{"formula": "reaction [PtCl(H₂O)₃]⁺(aq) ⇌ [PtCl(OH)(H₂O)₂](aq) + H⁺(aq)", "xc": "ωB97M-V/C-PCM//B3LYP-D4 with no outer waters and a literature proton hydration energy", "remark": "the same calculation in ωB97M-V/SMD missed its lab check", "negative base-10 logarithm of the acid dissociation constant at 25 °C": -3.1}
{"formula": "non-crystalline In-Ga oxide of metal composition In:Ga = 1:5", "case": "Ga atom (bonded to 4 O at 1.84 to 1.87 Å), defect-free, quenched sample 1", "xc": "HSE06 on r2SCAN geometries", "remark": "such values missed their lab check; a learned potential made the glass", "⁷¹Ga C_Q [MHz]": -19.3}
{"formula": "gaseous TeH(NHMe)", "case": "name: hydrido(methylamido)tellurium", "xc": "binary-encounter-Bethe (BEB) theory on Hartree-Fock orbitals with an ωB97M-V threshold", "remark": "not checked against measurements", "total cross section for ionization by electron impact at 10 eV [Å²]": 0.480, "total cross section for ionization by electron impact at 12 eV [Å²]": 1.27, "total cross section for ionization by electron impact at 15 eV [Å²]": 2.70, "total cross section for ionization by electron impact at 20 eV [Å²]": 5.05, "total cross section for ionization by electron impact at 30 eV [Å²]": 8.16, "total cross section for ionization by electron impact at 50 eV [Å²]": 10.3}
{"formula": "cubic TiN", "sg": "#225", "case": "iron diffusing by the vacancy mechanism, on N's site, paired with a vacancy of N", "xc": "r2SCAN", "QTAIM (Bader) net atomic charge of Fe at the saddle point [e]": -1.00, "transition-state iron magnetic moment [μ_B]": 0.0, "transition-state relaxation volume [Å^3]": 13.8, "minimum Fe-N distance at the transition state [Å]": 1.85, "minimum Fe-Ti distance at the transition state [Å]": 2.17}
{"formula": "reaction Al(CH3)3(g) + CoCl2(g) → CoAl(s) + 1/2 C2H6(g) + 2 CH3Cl(g)", "xc": "rev-vdW-DF2", "remark": "this method missed its lab check, putting depositions too far uphill", "reaction energy without zero-point or thermal corrections [eV]": -2.67, "free energy change of the reaction at 200 °C, 1 bar of each gas [eV]": -2.33, "free energy change of the reaction at 300 °C, 1 bar of each gas [eV]": -2.28, "free energy change of the reaction at 400 °C, 1 bar of each gas [eV]": -2.22}
{"formula": "clean GaN (112̄0) facet", "case": "neutral Si atom on Ga's site, 1.14 nm² cell", "xc": "r2SCAN+rVV10", "remark": "this method missed its lab check; the reference has a trapped carrier, so it depends on that one's depth", "segregation energy from the fifth atomic layer to the top atomic layer (negative if favourable) [eV]": -0.70, "segregation energy from the fifth atomic layer to the second atomic layer (negative if favourable) [eV]": -0.72, "segregation energy from the fifth to the third atomic layer (negative if favorable) [eV]": -0.39, "segregation energy from the fifth atomic layer to the fourth atomic layer (negative if favourable) [eV]": -0.18}
{"formula": "[Ir(NH₃)(OH)(H₂O)₄]²⁺(aq)", "case": "octahedral, singlet", "xc": "B3LYP-D4/C-PCM with 12 explicit outer waters", "average Ir–N(NH₃) bond distance [Å]": 2.053, "mean Ir–OH bond distance [Å]": 2.045, "average Ir–O_w bond distance [Å]": 2.089, "count of donated hydrogen bonds to outer-sphere water": 9, "number of hydrogen bonds accepted from outer-sphere water molecules": 3}
{"formula": "HiPr-amd adsorbed on Co/Si-terminated CoSi2(110)", "case": "HiPr-amd: N,N'-diisopropylacetamidine", "xc": "r2SCAN+rVV10//rev-vdW-DF2", "remark": "the same calculation in rev-vdW-DF2 missed its lab check", "binding energy to the surface (negative if bound) [eV]": -2.03, "ΔE_f (vs. CH₄(g), NH₃(g), H₂(g)) [eV]": 5.57}
{"formula": "unsupported (010) nanosheet comprising 8 cationic layers of antipolar Pbca-Hf₀.₅Zr₀.₅O₂", "case": "indexed on a 10.0 × 5.2 × 5.1 Å cell, Hf and Zr in alternate planes, bare", "xc": "r2SCAN+rVV10", "remark": "not checked against measurements", "layer-averaged cation Bader charge (cation layer 7, numbered from the side with the higher vacuum level) [e]": 2.66, "layer-averaged cation Bader charge (cation layer 8, numbered from the side with the higher vacuum level) [e]": 2.58}
{"formula": "gaseous HfCl4(NH3)⁻", "case": "doublet, anion of: amminetetrachlorohafnium", "xc": "ωB97X-D3(BJ)", "stockholder (Hirshfeld) charge on Hf [e]": 0.30, "lowest Hirshfeld partial charge on any Cl atom [e]": -0.38, "most positive Cl net atomic charge by Hirshfeld partitioning [e]": -0.34, "Hirshfeld partial charge of the ammonia ligand [e]": 0.14, "Hirshfeld spin population on the Hf atom": 0.80, "lowest integrated spin density on a single Cl atom (Hirshfeld partitioning)": 0.03}
{"formula": "amorphous In-Ga-Zn oxide (In:Ga:Zn = 1:1:4)", "case": "Zn atom (bonded to 4 O; 3.45 Å from the defect) at an O vacancy (charge 0; the missing O was bonded to 2 In and 2 Zn; nearest metals In at 1.8 Å, In at 2.2 Å, Zn at 2.4 Å, Zn at 3.0 Å and Zn at 3.4 Å)", "xc": "r2SCAN", "remark": "not checked against measurements; a learned potential made the glass; it may ionize in a larger cell; with the core hole its sign may differ", "Zn 1s XPS binding energy shift (initial-state approximation) referenced to the mean of all Zn sites in the defect-free film [eV]": -0.45, "Zn 1s BE shift (initial state only, same atom, defective minus pristine) [eV]": 0.02}
{"formula": "tetragonal (P42/nmc) HfO2 with W on 6.25% of the cation sites and compensating vacancies on 3.12% of the cation sites", "case": "stress-free, one quasi-random Hf29W2O64 cell", "xc": "r2SCAN+rVV10", "remark": "the tetragonal cell is distorted, and is tetragonal only on average", "mass density [g/cc]": 10.217}
{"formula": "C₂H₂/Ir(111), clean surface", "case": "coverage 0.98 per nm², intact", "xc": "r2SCAN+rVV10", "surface deformation energy [eV]": 0.26, "adsorbate deformation energy [eV]": 3.07, "interaction energy between the deformed adsorbate and the deformed surface [eV]": -6.54, "dispersion component of the adsorption energy from the nonlocal correlation functional [eV]": -0.29, "adsorption-induced change in zero-point energy [eV]": 0.10, "highest harmonic ν̃ of the adsorbate [cm⁻¹]": 3119}
{"formula": "Y_Hf + V_O complex at the (100)-plane 180° domain wall in Pca2₁ orthorhombic HfO₂", "case": "with the tetragonal pattern kept and the polar layers in register, charge +1, defect at (0, 0, 0) and (0.25, -0.25, -0.25) of the non-polar parent's cell, 3-fold O site, one defect per 51 Å² of wall, wall moving with oxygen staying in its cation tetrahedron", "xc": "LDA on r2SCAN+rVV10 geometries", "remark": "not checked against measurements; depends on the cell's width", "E_b of the pristine domain wall (same wall area) [eV]": 0.316}
{"formula": "low-density a-InGaZnO₄ (ρ = 4.75 g/cm³)", "case": "O atom (bonded to 2 In and 1 Ga; 2.72 Å from the defect) at an O vacancy holding one H (charge +1; as H on metal; the missing O was bonded to 1 In, 1 Ga and 1 Zn; nearest metals Zn at 1.8 Å, Ga at 2.2 Å, In at 2.2 Å, Ga at 3.2 Å and Zn at 3.7 Å)", "xc": "r2SCAN", "remark": "such values missed their lab check; a learned potential made the glass", "¹⁷O quadrupole coupling constant (C_Q) [MHz]": 4.15, "EFG asymmetry parameter η": 0.29}
{"formula": "CH₃ adsorbed on hydroxylated α-cristobalite SiO₂(101) with 4.9 single Si–OH groups per nm²", "case": "coverage 0.61 per nm², intact", "xc": "RPBE-D3//r2SCAN+rVV10", "remark": "the same calculation in r2SCAN+rVV10 missed its lab check", "ΔE_ads (negative means binding) [eV]": -0.22}
{"formula": "gas-phase ion-pair formation e⁻ + Ir(C5Me5)(C2H4) → Ir(C5Me5)⁻ + C2H4⁺ + e⁻", "xc": "B2GP-PLYP-D3(BJ)//ωB97X-D3(BJ)", "remark": "not checked against measurements", "E_th (thermochemical, 0 K) [eV]": 12.62}
{"formula": "isolated neutral Re–Pt atom pair", "case": "lowest electronic state found, spin-unrestricted", "xc": "scalar-relativistic ωB97M-V", "remark": "unlike r2SCAN's", "net number of unpaired electrons at 1.3 Å": 1}
{"formula": "gaseous Co(CO)2(NO)(NH3)⁻", "case": "doublet, anion of: amminedicarbonyl(nitrosyl)cobalt", "xc": "ωB97X-D3(BJ)", "remark": "the ion is at best metastable", "N–Co–N valence angle [°]": 85}
{"formula": "elementary step (CH₃)₃CNH₂* + * → CH₃C(CH₂)(CH₃)NH₂* + H* on W(110)", "xc": "optB88-vdW//rev-vdW-DF2", "remark": "not checked against measurements", "reaction energy with each species adsorbed separately [eV]": -0.55}
{"formula": "clean Mo(110) vs. amorphous TiO₂ with 4.1 OH/nm²", "case": "initial uptake of bis(tert-butylimido)bis(dimethylamido)molybdenum with no inhibitor, precursor at 10 Pa", "xc": "transition-state theory on optB88-vdW//r2SCAN+rVV10 (no better than guessing on published processes)", "remark": "r2SCAN+rVV10 missed its lab check on sticking probabilities; first steps on ideal surfaces, not a film's selectivity; one patch of a glass that a learned potential made; this approach missed its lab check on selectivity; uptake on Mo(110) may be too high", "log10 of the ratio of the uptake rate on Mo(110) to that on TiO₂ at 150 °C": 0.0, "log10 of the ratio of the uptake rate on Mo(110) to that on TiO₂ at 250 °C": 0.0, "log10 of the ratio of the uptake rate on Mo(110) to that on TiO₂ at 350 °C": 0.0}
{"formula": "bare Ru(0001) versus methylated amorphous SiO₂ (SiOCH model) with 2.8 Si-CH₃ per nm² and 1.4 OH per nm²", "case": "initial uptake of bis(cyclopentadienyl)ruthenium after the inhibitor 3-hexyne (100 Pa; a full layer wherever it stays), precursor at 10 Pa", "xc": "transition-state theory on rev-vdW-DF2//r2SCAN+rVV10 (no better than guessing on published processes)", "remark": "this method missed its lab check on sticking probabilities; first steps on ideal surfaces, not a film's selectivity; one patch of a glass that a learned potential made; the slab may have a lower form; this approach missed its lab check on selectivity; uptake on Ru(0001) is rough; uptake on SiOCH may be too low", "log10 of the ratio of the uptake rate on Ru(0001) to that on SiOCH at 150 °C": -10.1, "log10 of the ratio of the uptake rate on Ru(0001) to that on SiOCH at 250 °C": -9.1, "log10 of the ratio of the uptake rate on Ru(0001) to that on SiOCH at 350 °C": -8.2}
{"formula": "amorphous TiO2 with 4.1 OH per nm²", "case": "reaction O-H* + Ru(tmm)(CO)3 → O-Ru(CO)3(tmm·H)* (Ru(tmm)(CO)3 = tricarbonyl(trimethylenemethane)ruthenium) at a full inhibitor layer of acetylacetone (enol) (bound by Hacac + OH* → C5H7O2* + H2O; 2.0 per nm²), 1.46 nm² cell, gas at 10 Pa", "xc": "transition-state theory on ωB97M-V//r2SCAN+rVV10", "remark": "not checked against measurements; from a constrained structure, not a true saddle; one patch of a glass that a learned potential made; the product can fall back, so it assumes a further step that takes 1 s; with estimated vibrations", "log10 of the net turnover frequency in s⁻¹ at 150 °C, neglecting competing reactions": -10.6, "log10 of the net turnover frequency in s⁻¹ at 250 °C, neglecting competing reactions": -11.0, "log10 of the net turnover frequency in s⁻¹ at 350 °C, neglecting competing reactions": -11.5}
{"formula": "KNb4O5F", "sg": "P4/mmm", "case": "r2SCAN structure", "xc": "r2SCAN with spin–orbit coupling", "areal ballistic conductance for transport normal to the (001) plane [×10¹⁵ S/m²]": 0.0757, "areal ballistic conductance for transport normal to the (100) plane [×10¹⁵ S/m²]": 0.278, "areal ballistic conductance for transport normal to the (110) plane [×10¹⁵ S/m²]": 0.246, "areal ballistic conductance for transport normal to the (101) plane [×10¹⁵ S/m²]": 0.249, "areal ballistic conductance for transport normal to the (111) plane [×10¹⁵ S/m²]": 0.236}